First-principles data

When a 2D slab of MoW3S8 in R3m (2L) is calculated with PBE+D3(BJ) (remark: doubtful), the electron affinity is 4.0 eV.
When a neutral P-on-Si antisite (PSi) in Si3P4 in I-43d (in the silicon-rich limit, using a cell of 28 atoms) is calculated with revTPSS (remark: doubtful: it includes the strain energy of another functional's geometry), the formation energy is 0.7 eV.
When CdZnS2 in R3m is calculated with WC, the volume is 22 Å³/atom.
We ran PET-OMat-S (machine-learned potential) on hexagonal diamond Si in P63/mmc and found that its bulk modulus is 92 GPa. As measured, Si (diamond structure, Fd-3m) has a bulk modulus of 102 GPa (single crystal).
We ran PBE+D3(BJ) on Mo3ReS8 in Cm (remark: doubtful) and found that its density of states within about 0.4 eV of the Fermi level is 0.349 states/eV per atom.
We ran PBE+D3(BJ) on Cu2STe in P4mm and found that its density of states within about 0.2 eV of the Fermi level is 0.596 states/eV per atom and its mean Fermi velocity is 4.490 10⁵ m/s.
We ran DFT-LDA on a film with its surfaces parallel to the (001) planes of MoGe2 (about 12 Å thick, with aluminum in place of the outermost germanium) and found that its density of states within about 0.2 eV of the Fermi level is 0.770 states/eV per atom.
We ran SCAN on ZrSSe in P3m1 and found that its calculated smallest direct gap is 1.526 eV.
We ran RPBE on Pt3Si2 in Cmcm (remark: doubtful: it includes the strain energy of another functional's geometry) and found that its formation energy is -0.6 eV/atom.
When a neutral La vacancy (VLa) in hexagonal LaCl3 in P6_3/m (in the lanthanum-rich limit, using a cell of 24 atoms) is calculated with DFT (PBE) (remark: doubtful: it includes the strain energy of another functional's geometry), the formation energy is 12.5 eV.
When the (001) surface plane of alpha-Sr2VO4 in I4/mmm (6.3 Å thick) is calculated with DFT (PBEsol), the work function is 1.8 eV.
We ran r2SCAN meta-GGA on the (11-20) surface plane of wurtzite AlAs in P6_3mc (10.0 Å thick) and found that its calculated band gap is 1.9 eV. Experiment gives bulk AlAs (zincblende, F-43m) a band gap of 2.13 eV (300 K).